Task: estimate the HSE06@PBE result for a sheet of InSe.
Answer: valence band maximum below the vacuum level 6.3 eV

Task: estimate the LDA result for L12 HfRh3 (at p = 5 GPa).
Answer: density of electronic states g(E) within roughly 0.2 eV on either side of the Fermi level 0.836 states/eV per atom and average Fermi velocity 4.511 10⁵ m/s